Simulation summary

At the HSE06 level, the barium tantalum oxide Ba2Ta2O7 in Cmcm, No. 63 (carriers: electrons) shows a HSE06 conduction-band effective mass in the light-mass direction neglecting spin–orbit interaction of 0.52 m_0, a me* (HSE06 w/o SOC, heaviest direction) of 7.09 m_0, an assured electron DOS mass mde calculated with the HSE06 hybrid functional neglecting spin–orbit coupling of 1.58 m_0, a HSE06 electron complexity factor without spin-orbit coupling of 1.4, an assured Fermi surface complexity factor for electrons from HSE06 without spin-orbit coupling of 1.4 and a non-SOC HSE06 minimum direct CB to CB+1 energy difference near the conduction band bottom of 0.03 eV.

According to HSE06, Bi3SbO7 in Cmcm (carriers: electrons) has a HSE06 conduction-band effective mass in the light-mass direction neglecting spin–orbit interaction of 0.60 m_0, a me* (HSE06 w/o SOC, heaviest direction) of 1.85 m_0, an assured electron DOS mass mde calculated with the HSE06 hybrid functional neglecting spin–orbit coupling of 1.30 m_0, a HSE06 electron complexity factor without spin-orbit coupling of 4.3, an assured Fermi surface complexity factor for electrons from HSE06 without spin-orbit coupling of 2.2 and a non-SOC HSE06 minimum direct CB to CB+1 energy difference near the conduction band bottom of 0.00 eV.